Simulation summary

When substitutional Pt next to substitutional Sn (Pt_Si–Sn_Si) in c-silicon (charge +1, spin 1/2, about Cs symmetry, nucleus: Pt with 3 Si at 2.34 to 2.35 Å and 1 Sn at 2.59 Å, part of the defect, 2.35 Å from the atom with the most spin) is calculated with HSE06 (remark: transition-metal guests' couplings missed their lab check; much of the isotropic part may be the PAW potential's error; the orbital term is left out, and may be large), the smallest-magnitude principal value of the ¹⁹⁵Pt hyperfine tensor is 321 MHz, the ¹⁹⁵Pt principal hyperfine coupling constant (second largest in magnitude) is -460 MHz, the platinum-195 hyperfine interaction principal value of largest magnitude is -535 MHz and the ¹⁹⁵Pt isotropic hyperfine coupling, core-polarization part is -47.8 MHz.
We ran HSE06 on an O atom (bonded to 1 Si at 1.63 Å and 2 In at 2.19 to 2.44 Å; 3.4 Å from the defect's centre; 1.8 Å into the amorphous InGaZnO4 from the interface) at an O vacancy with added N (charge -1; 1.3 Å into the amorphous InGaZnO4 from the interface) in a stack of amorphous SiO2 on amorphous InGaZnO4 (remark: one small model of the interface) and found that its oxygen partial atomic charge (IAO scheme, ground state) is -0.92 e.
We ran PBEsol on Mg_4 cluster adsorbed on Ru(0001) (lowest-lying isomer found, unreacted with the support) (remark: the same calculation in r2SCAN+rVV10 missed its lab check) and found that its −E_form per atom of the adsorbed cluster, relative to isolated adatoms (positive = stable) is -0.12 eV, its excess energy per atom relative to the bulk metal is -0.76 eV, its binding energy per atom relative to free atoms (positive = bound) is 2.48 eV and its energy to split into supported clusters of 2 and 2 atoms is -0.25 eV.
When a free-standing (110) film of 6 cation layers cut from rutile (P42/mnm) TiO2 (2×1 cell, bare, doped with 2 In for Ti and 1 O vacancy per 38 Å² cell, dopants in the middle layers) is calculated with r²SCAN+rVV10 (remark: not checked against measurements), the mean doping-induced bond-vector change in cation layer 1 from the surface, averaged over both faces is 0.03 Å, the mean doping-induced bond-vector change in cation layer 2 from the surface, averaged over both faces is 0.06 Å and the mean doping-induced bond-vector change in cation layer 3 from the surface, averaged over both faces is 0.36 Å.
We ran HSE06 on an O vacancy near the interface of amorphous HfO2 on amorphous Al2O3 (0.9 Å into the amorphous HfO2 from interface 1, at a site bonded to 1 Al + 2 Hf, Fermi level at the VBM of amorphous HfO2, against O2 molecules) (remark: one site in one model; a nearby site is lower; a lower state of another sort isn't counted; not checked against measurements) and found that its E_f (q = +1) is 3.19 eV.
When Si2Cl6* → 2 SiCl3* on Ni-precovered, Si-terminated NiSi2(111) (15.6 Ni nm⁻²) (simulation cell of 1.15 nm² in the surface plane) is calculated with RPBE//rev-vdW-DF2 (remark: not checked against measurements), the reaction energy E_rxn, non-interacting separate adsorbates is -2.15 eV.
When the oxygen-vacancy–fluorine complex near the interface of o-HfO2(100) grown on a-SiO2 (in o-HfO2, 0.7 Å away from interface 1) is calculated with HISS (remark: one site in one model; a metastable level in HSE06; the same calculation in HSE06 missed its lab check), the ε(+1/0) above the valence band of orthorhombic-phase HfO2 is 6.55 eV and the ε(0/-1) above the valence band of orthorhombic-phase HfO2 is 6.54 eV.
When P on S's site at the intrinsic stacking fault on (111) in ZnS [F-43m] (charge -1) is calculated with r2SCAN, the Bader charge of P at the site nearest the fault plane is -0.93 e, the distance between phosphorus and its closest atom, for P on the site nearest the fault plane is 2.266 Å, the net atomic charge of P from Bader analysis, far from the fault is -0.92 e and the nearest-neighbor distance of P far from the fault is 2.262 Å.